When Mg_Ca (8-fold site) in Ca2GaIr2Si in No. 99 (substituted fraction x = 1/8) is calculated with rev-vdW-DF2, the density of states within about 0.4 eV of the Fermi level is 0.364 states/eV per atom.
We ran r2SCAN meta-GGA on As_Co in Heusler Co2GeMn (doped with 12.5% arsenic) and found that its density of states within about 0.4 eV of the Fermi level is 0.355 states/eV per atom, its spin polarisation near the Fermi level is 19.72 %, its net spin moment of the cell is 22.78 μB and its largest spin moment on one atom is 3.521 μB.
We ran r2SCAN meta-GGA on the (100) surface of Zn3Se2Te in I-4m2 (8.2 Å film) and found that its ionization potential is 5.60 eV.
We ran mBEEF on a neutral Ir vacancy in FeIrO4 in I41md (24-atom cell, from the pure elements) (remark: doubtful: it includes the strain energy of another functional's geometry) and found that its defect formation energy is 4.79 eV.
When MgCd2Zn3Se6 in Cm is calculated with r2SCAN meta-GGA, the lattice constant a is 15.44 Å, the lattice constant b is 4.130 Å and the lattice constant c is 9.860 Å.
When Al2InP2Sb in No. 119 is calculated with GW (G0W0 from r²SCAN), the theoretical band gap is 1.60 eV.
When the (001) surface plane of AuGa6Ru5 in No. 71 (12.7 Å thick) is calculated with optB88-vdW (remark: doubtful: it includes the strain energy of another functional's geometry), the surface energy is 1.69 J/m².
When the (101) surface plane of In2PdSn4Sr2 in No. 139 (11.4 Å thick) is calculated with r2SCAN meta-GGA, the surface energy is 0.52 J/m².
When Se_I in Br3Cs5I2 in No. 12 (substituted fraction x = 1/6) is calculated with HSE06 hybrid DFT, the theoretical widest gap near the Fermi level is 2.446 eV, the theoretical gap between filled and empty levels is 1.620 eV and the net spin moment of the cell is 1 μB.
We ran DFT-LDA on the (110) surface plane of Al2CuNi3 in No. 123 (8.2 Å thick) and found that its surface energy is 2.19 J/m².
We ran r²SCAN+D3(BJ) on the (100) surface of TiCu3 in Pmmn (8.5 Å film) and found that its surface energy is 2.47 J/m².
When Cu_Pd^{0} in Cu6PdPt in No. 123 (vs. pure elements, 32 atoms/cell) is calculated with GGA-PBEsol, the defect formation energy is 0.35 eV.
We ran HSE06 hybrid DFT on the (100) surface plane of CsGaH4 in No. 62 (4.9 Å thick) and found that its electron affinity is 1.13 eV.
When Sn substituting for In (next to 1 As and 3 Sb) in In3AlAs2Sb2 in R3m (1 in 12) is calculated with HSE06 hybrid DFT (remark: doubtful: it includes the strain energy of another functional's geometry), the substitution energy is 0.95 eV.
When SSe5W3 in No. 8 is calculated with rev-vdW-DF2 (remark: doubtful), the mean electron mass is 0.66 electron masses.
We ran GGA-PBEsol on V_Cd^{0} in CdMgTe2 in No. 31 (vs. pure elements, 32 atoms/cell) and found that its defect formation energy is 2.89 eV.